DFT results

Sr2TaWO6 [I4/m, tetragonal] / r2SCAN / magnetic moment 0.00 μB per atom
Co2Te3 [R-3, rhombohedral] / r2SCAN+rVV10 / magnetic moment 0.00 μB per atom